DFT results

glassy InGaZnO4, O atom (neighbours Ga at 1.90 Å (which has 4 O), Ga at 1.90 Å (4 O), Zn at 2.09 Å (4 O), Zn at 2.20 Å (5 O); 2.72 Å from the defect) at an O vacancy (charge +2; the missing O was bonded to 1 Ga and 3 Zn; nearest metals Zn at 2.1 Å, Zn at 2.6 Å, Zn at 2.7 Å, Ga at 2.9 Å and In at 3.5 Å); r²SCAN with half a core hole (remark: such values missed their lab check; a learned potential made the glass); shift of the onset of the O K-edge absorption (relative to the same atom without the defect) -0.41 eV; shift of the centroid of the O K-edge absorption (relative to the same atom without the defect) 0.07 eV